Computed values

According to DFT (r2SCAN), a neutral vacant Ag site in chalcopyrite AgInTe₂ has a change of the net moment by a vacancy of 0.00 μB.